When CaCuF6 (R-3, no. 148) (+1.6% biaxial strain in the (0001) plane) is calculated with WC (remark: doubtful: the average over energy may be far from the value at the Fermi level itself, and can even change the other way), the density of states within about 0.2 eV of the Fermi energy is 0.661 states/eV per atom.
When PdO2F (C2221, no. 20) is calculated with TM, the density of states within about 0.2 eV of the Fermi energy is 0.476 states/eV per atom.
We ran optB88-vdW on InBiO2 (P63/mmc, no. 194) and found that its density of states within about 0.2 eV of the Fermi energy is 0.145 states/eV per atom.
When ScHfO2 (P63/mmc) (on the lattice of ScHfN2) is calculated with HISS, the density of states within about 0.2 eV of the Fermi energy is 0.339 states/eV per atom.
We ran DFT-HSE06 on CuTi2As3 (P-4m2, no. 115) and found that its density of states within about 0.2 eV of the Fermi energy is 0.311 states/eV per atom.
When NiCuIn4 (P4/mmm, no. 123) (on the lattice of NiAuIn4) is calculated with r2SCAN+rVV10, the density of states within about 0.2 eV of the Fermi energy is 0.361 states/eV per atom.
When VSnS2Se2 (P-3m1, no. 164) (+1% biaxial strain in the (0001) plane) is calculated with OFR2, the density of states within about 0.2 eV of the Fermi energy is 0.375 states/eV per atom, the electron spin polarization in an energy window around EF is 79.72 % and the maximum local spin moment is 1.337 μB.
When Ti4C2GeZn (P-6m2, no. 187) is calculated with DFT-PBEsol, the density of states within about 0.2 eV of the Fermi energy is 0.509 states/eV per atom, the G_VRH is 96.58 GPa, the Hill-averaged Young's modulus is 238.1 GPa, the single-crystal elastic constant C11 is 304.1 GPa, the single-crystal elastic constant C12 is 84.98 GPa and the single-crystal elastic constant C13 is 73.57 GPa.
When Hf5Ta (P-62m, no. 189) is calculated with DFT-PBEsol, the density of states within about 0.2 eV of the Fermi energy is 1.240 states/eV per atom.
We ran r2SCAN+rVV10 on CdSn (Pm-3m, no. 221) and found that its density of states within about 0.2 eV of the Fermi energy is 0.457 states/eV per atom and its average vF is 13.12 10⁵ m/s.
When SrAuSn (P4/nmm, no. 129) (on the lattice of SrRhSn) is calculated with r2SCAN+SOC (remark: doubtful: the average over energy may be far from the value at the Fermi level itself, and can even change the other way), the density of states within about 0.2 eV of the Fermi energy is 0.575 states/eV per atom.
We ran LDA+SOC on NiFeSe2 (P-4m2, no. 115) (remark: not the ground state) and found that its density of states within about 0.2 eV of the Fermi energy is 0.958 states/eV per atom, its maximum local spin moment is 1.314 μB and its magnitude of the largest atomic orbital magnetic moment is 0.028 μB.
We ran PBEsol+D3(BJ) on Zn8Al (I4/mmm) and found that its density of states within about 0.2 eV of the Fermi energy is 0.287 states/eV per atom.
When Ti3In5 (Pmmm, no. 47) is calculated with DFT-HSE06, the density of states within about 0.2 eV of the Fermi energy is 0.407 states/eV per atom, the G_VRH is 53.43 GPa, the Hill-averaged Young's modulus is 135.0 GPa, the Hill-averaged Poisson ratio is 0.264, the polycrystalline longitudinal sound velocity is 4.706 km/s and the transverse elastic wave velocity in the polycrystal is 2.667 km/s.
When ZrNbCGe (P-3m1, no. 164) is calculated with WC, the density of states within about 0.2 eV of the Fermi energy is 0.387 states/eV per atom.
We ran DFT-PBEsol on BaCu2B2 (I4/mmm, no. 139) and found that its density of states within about 0.2 eV of the Fermi energy is 0.344 states/eV per atom, its G_VRH is 39.70 GPa, its Hill-averaged Young's modulus is 101.6 GPa, its single-crystal elastic constant C11 is 186.0 GPa, its single-crystal elastic constant C12 is -3.55 GPa and its single-crystal elastic constant C13 is 51.14 GPa.
When LaPd2Au4 (I4/mmm, no. 139) is calculated with WC, the density of states within about 0.2 eV of the Fermi energy is 0.402 states/eV per atom.
When Sn2Pb2CGe3 (Pmm2, no. 25) is calculated with DFT-r2SCAN, the density of states within about 0.2 eV of the Fermi energy is 0.169 states/eV per atom.
When GdCo2Ge2 (I4/mmm, no. 139) is calculated with DFT-r2SCAN (remark: not the ground state), the density of states within about 0.2 eV of the Fermi energy is 0.606 states/eV per atom, the electron spin polarization in an energy window around EF is 28.86 % and the maximum local spin moment is 7.125 μB.
When LaAuCu4 (F-43m) is calculated with vdW-DF3-opt1, the density of states within about 0.2 eV of the Fermi energy is 0.489 states/eV per atom.
We ran DFT-PBEsol on RhLiCu4 (F-43m, no. 216) and found that its density of states within about 0.2 eV of the Fermi energy is 0.380 states/eV per atom, its G_VRH is 65.52 GPa, its Hill-averaged Young's modulus is 170.0 GPa, its single-crystal elastic constant C11 is 210.2 GPa, its single-crystal elastic constant C12 is 104.9 GPa and its single-crystal elastic constant C44 is 75.81 GPa.
We ran MS1 on Nb6NiPt (Pm-3) and found that its density of states within about 0.2 eV of the Fermi energy is 1.085 states/eV per atom.
We ran DFT-PBEsol on VS2 (P42/mnm, no. 136) and found that its density of states within about 0.2 eV of the Fermi energy is 0.772 states/eV per atom.
We ran DFT (LDA) on SrAg5 (P6/mmm, no. 191) (+3% biaxial strain in the (11-20) plane) and found that its density of states within about 0.2 eV of the Fermi energy is 0.389 states/eV per atom and its average of the two in-plane principal stresses (tension taken as positive) is 4.309 GPa.
When Pt2Ge (P63/mmc, no. 194) is calculated with DFT-PBEsol, the density of states within about 0.2 eV of the Fermi energy is 0.518 states/eV per atom.
We ran WC on Li2WOF5 (Cm, no. 8) and found that its density of states within about 0.2 eV of the Fermi energy is 0.581 states/eV per atom.
We ran MS2 on SrCo2Pb2 (I4/mmm, no. 139) (on the lattice of SrCo2Sn2) and found that its density of states within about 0.2 eV of the Fermi energy is 0.368 states/eV per atom.
We ran AM05 on Co2RhAl3 (P4/mmm, no. 123) and found that its density of states within about 0.2 eV of the Fermi energy is 0.456 states/eV per atom and its maximum local spin moment is 0.006 μB.
When MnRuPdAl (F-43m) (on the lattice of MnRuNiAl) is calculated with DFT-PBEsol, the density of states within about 0.2 eV of the Fermi energy is 0.534 states/eV per atom, the average vF is 1.817 10⁵ m/s, the electron spin polarization in an energy window around EF is 78.28 % and the maximum local spin moment is 3.257 μB.
We ran WC on Zr4RhCu (Cmmm) and found that its density of states within about 0.2 eV of the Fermi energy is 0.582 states/eV per atom.
We ran AM05 on TiPtCuAl (F-43m, no. 216) (on the lattice of TiNiCuAl) and found that its density of states within about 0.2 eV of the Fermi energy is 0.323 states/eV per atom and its average vF is 2.408 10⁵ m/s.
We ran rMS-RPBEl on Mn3Cu (Pm-3m, no. 221) (on the lattice of Mn3Pt) and found that its density of states within about 0.2 eV of the Fermi energy is 1.045 states/eV per atom, its average vF is 2.811 10⁵ m/s, its electron spin polarization in an energy window around EF is -15.96 % and its maximum local spin moment is 2.567 μB.